Computed values

We ran DFT-r2SCAN on Sr2Al2SiO7 (space group P2_1) and found that its magnetic moment per atom is 0.00 Bohr magnetons per atom.
When the (110) surface plane of lanthanum nickel germanide LaNiGe3 (space group I4mm) (no spin) is calculated with DFT-r2SCAN, the γ_surf is 1.05 J/m2.